1. TaNbRu6 [P4/mmm]: WC (remark: doubtful: it includes the strain energy of another functional's geometry) formation energy referenced to the Pm-3m phases of NbRu3 and TaRu3 -0.517 meV/atom